unsupported (110) slab of rutile TiO2 (space group P42/mnm) containing 6 cation layers, (2×1) surface supercell, unpassivated, 1 La_Ti + 1 F_O per 38 Å², dopants in the subsurface (second) cation layer by one-shot HSE06 on r2SCAN+rVV10 orbitals and geometries (remark: not checked against measurements) => solution energy (taking up hexagonal La2O3 and HF and giving off rutile TiO2 and H2O) 0.735 eV per La
substrate-free ZrO2 film 6 cation layers thick, cut parallel to the (-111) plane of the monoclinic P21/c crystal, with 2 H2O taken up on each face, doped with 1 La for Zr and 1 interstitial H per 44 Å² cell, dopants in the outermost cation layer by LDA on r2SCAN+rVV10 geometries (remark: not checked against measurements) => solution energy (taking up hexagonal La2O3 and H2O and giving off monoclinic ZrO2) -0.973 eV per La